{"compound": "La2AuCuSe4", "space_group": "Pma2, orthorhombic", "system": "-3.6% biaxial strain in the (001) plane, other dimensions held", "method": "vdW-DF-C09", "computed band gap [eV]": 1.1}